First-principles data

| crystal | space group | theory | result |
|---|---|---|---|
| GdI3·9H2O | Pmmn | r2SCAN+rVV10 | O–H nearest-neighbor distance 0.97 angstrom; Gd–O nearest-neighbor distance 2.41 angstrom; H–I nearest-neighbor distance 2.47 angstrom |
| NiZnAs2O7 | P2_1/c | r2SCAN+U | mean Bader atomic volume of zinc 9.3 Å^3; mean Bader atomic volume of nickel 10.2 Å^3; mean Bader atomic volume of arsenic 7.5 Å^3; mean Bader atomic volume of oxygen 14.1 Å^3 |
| CoRh2Al4 intermetallic | P4/mmm | r²SCAN | ε′(633 nm) -3.5; absorptive part ε_2 of the complex permittivity for 633 nm light 14 |
| RhPtAuIn | Pmmm | r²SCAN | occupation n_4d per Rh atom 8.4; rhodium 4d band centre (filled states only, Fermi level at zero) -1.81 eV; occupation n_5d per Pt atom 9.1; platinum 5d band centre (filled states only, Fermi level at zero) -2.83 eV; occupation n_5d per Au atom 9.6; gold 5d band centre (filled states only, Fermi level at zero) -4.57 eV |